{"compound": "Se on W's site in free-standing monolayer WSe2 (2H) under 2% biaxial compression", "method": "DFT-HSE06", "remark": "such sites, shapes and spins missed their lab check", "total magnetic moment (spin only) in charge state +1 [μB]": 1, "total magnetic moment (spin only) in charge state -1 [μB]": 1, "total magnetic moment (spin only) in charge state -2 [μB]": 0.0}